r²SCAN run on Ba2BiNbO6 (I4/m) finished: electron band mass = 0.61 m₀
GGA-PBEsol run on GaScAl2O6 (R3, no. 146) finished: electron band mass = 0.45 m₀
r²SCAN run on Na2LaLuS4 (C2/m, no. 12) (remark: doubtful) finished: electron band mass = 0.62 m₀
WC run on ordered Na0.6Li0.4Cl (C2/m, no. 12) finished: electron band mass = 0.42 m₀
DFT-LDA run on YSc2InN4 (I-4m2, no. 119) finished: electron band mass = 0.26 m₀
GGA-PBEsol run on K3Mo2O7I (P63/mmc), on the lattice of K3Mo2O7Br (remark: doubtful) finished: electron band mass = 3.88 m₀
vdW-DF run on ZnB2I8 (P-3m1, no. 164) finished: electron band mass = 0.57 m₀
r²SCAN run on HgI2, sheet finished: electron band mass = 0.46 m₀
GGA-PBEsol run on La2BiAlO6 (C2/m, no. 12) finished: electron band mass = 1.19 m₀
PBE+D3(BJ) run on lithium metathiogermanate (Cc, no. 9), [001]–[010] shear strain: +1.12% (remark: doubtful) finished: electron band mass = 0.63 m₀
GGA-PBE run on InGa2Al2P5 (R3m, no. 160), biaxial ε∥ = +3%, (11-20) plane finished: electron band mass = 0.09 m₀
GGA-PBEsol run on Li6SbBi (R-3m, no. 166), biaxial ε∥ = +0.5%, (0001) plane finished: electron band mass = 0.35 m₀
PBE+D3(BJ) run on AgNa7O4 (R-3m, no. 166) finished: electron band mass = 0.45 m₀
DFT-LDA run on wurtzite GaAs (P63mc) finished: electron band mass = 0.03 m₀ [experimental value: GaAs (phase not stated): electron mass 0.067 m_e (isotropic)]
PBE+D3(BJ) run on AsScSe2Te (R3m, no. 160) (remark: doubtful: the gap is so narrow that the bands may be inverted) finished: electron band mass = 0.59 m₀
DFT-LDA run on CdZnGe4O10 (Amm2, no. 38), biaxial ε∥ = -0.8%, (001) plane finished: electron band mass = 0.22 m₀
GGA-PBE run on CuMnO2 (P-1, no. 2) finished: electron band mass = 0.92 m₀
PBEsol+U run on GaTiTaO6 (P42nm, no. 102) finished: electron band mass = 0.92 m₀
GGA-PBE run on Pb4S2SeTe (P2/m) (remark: doubtful) finished: electron band mass = 0.14 m₀
GGA-PBEsol run on c-hafnium oxide, at 3 gigapascals finished: electron band mass = 0.81 m₀
PBE+D4 run on zabuyelite (Li2CO3) (C2/c), -1.5% biaxial strain in the (100) plane finished: electron band mass = 2.04 m₀
PBE+D3(BJ) run on In9Al2GaTe3Se9 (P31m, no. 157), biaxial ε∥ = +1%, (0001) plane finished: electron band mass = 0.08 m₀
revTPSS run on BaAl2HfO6 (I-42m, no. 121) finished: electron band mass = 1.65 m₀
GGA-PBEsol run on MgCd3Zn2S6 (P3m1, no. 156) finished: electron band mass = 0.15 m₀